KMgIrCl6 [P312] by DFT-PBEsol => RI at 193 nm 1.712, k (193 nm) 0.949, polarization-averaged long-wavelength refractive index 1.768, birefringence n∥ − n⊥ relative to the optic axis -0.181
Rb2Au6SnGe [R3m] by DFT-r2SCAN (remark: doubtful: two programs disagree under PBEsol) => RI at 193 nm 1.175
GeCO4 [I-4] by DFT-r2SCAN (remark: doubtful: two programs disagree under PBEsol) => RI at 193 nm 2.409, k (193 nm) 0.227
Ba2SH2 [I4/mmm] by DFT-PBEsol => RI at 193 nm 1.622, k (193 nm) 1.749, polarization-averaged long-wavelength refractive index 2.277, birefringence n∥ − n⊥ relative to the optic axis 0.023
La5As4Bi [I4/mmm], uniaxial [110] strain of -3% by DFT-PBEsol (remark: doubtful) => RI at 193 nm 1.285
Ga3Al3N4As2 [P3m1] by DFT-PBEsol => RI at 193 nm 2.190, k (193 nm) 2.082
Ba2CdSe2F2 [P-4m2] by DFT-PBEsol => RI at 193 nm 1.599, k (193 nm) 1.643, polarization-averaged long-wavelength refractive index 2.251
CsIBr6 [R-3] by DFT-HSE06 (remark: doubtful: two programs disagree under PBEsol) => RI at 193 nm 1.202, k (193 nm) 0.000
lithium pertechnetate [Cmcm] by DFT-PBEsol => RI at 193 nm 1.815, k (193 nm) 1.582, polarization-averaged long-wavelength refractive index 1.794
Sr2HfPtO6 [Fm-3m], P = 10 GPa by DFT-HSE06 (remark: doubtful: two programs disagree under PBEsol) => RI at 193 nm 2.680, k (193 nm) 0.342
SrZrTeO6 [P312] by DFT-PBEsol => RI at 193 nm 2.189, k (193 nm) 0.600, polarization-averaged long-wavelength refractive index 1.925, birefringence n∥ − n⊥ relative to the optic axis -0.267
Ga4AlP5 [I-4m2], at 3 GPa by DFT-HSE06 (remark: doubtful) => RI at 193 nm 2.121
V3C [Cmcm] by DFT-r2SCAN => RI at 193 nm 1.762
YLuH2O2S2 [Pm], biaxially strained by +2.4% in the (001) plane by SCAN (remark: doubtful) => RI at 193 nm 2.231
CaRhC [P42/mmc] by DFT-r2SCAN => RI at 193 nm 1.482, k (193 nm) 0.994
Mg2Y3 [P4/mmm] by DFT-PBEsol (remark: doubtful) => RI at 193 nm 0.879
K2PdH3Cl [Amm2] by DFT-PBEsol (remark: doubtful: two programs disagree under PBEsol) => RI at 193 nm 1.371
WAu5 [P-62m] by DFT-PBEsol (remark: doubtful: two programs disagree under PBEsol) => RI at 193 nm 1.308
CdHfF6 [P4/mmm], biaxially strained by -1.5% in the (001) plane by DFT-r2SCAN => RI at 193 nm 1.628, k (193 nm) 0.157
W3MoO12 [I4mm] by DFT-r2SCAN => RI at 193 nm 1.389
Pd2AuSn [Pmmm] by DFT-r2SCAN (remark: doubtful: two programs disagree under PBEsol) => RI at 193 nm 1.493
palladium ditelluride [Pa-3], P = 4 GPa by DFT-r2SCAN (remark: doubtful: two programs disagree under PBEsol) => RI at 193 nm 1.634
bismuth trifluoride [P63/mmc], P = 10 GPa by DFT-PBEsol (remark: doubtful: two programs disagree under PBEsol) => RI at 193 nm 2.537; vs expt.: BiF3 (cubic, Fm-3m) at ambient pressure: refractive index 1.74 (at 589 nm)
Rb2TiClBr5 [I4mm] by DFT-PBEsol => RI at 193 nm 1.871, k (193 nm) 0.414, polarization-averaged long-wavelength refractive index 2.050